When SrHg₂Ge₂ (I4/mmm, tetragonal) (lattice parameters set to SrHg₂In₂ values) is calculated with LAK, the electronic DOS in a window of about ±0.2 eV centered on the Fermi energy is 0.305 states/eV per atom.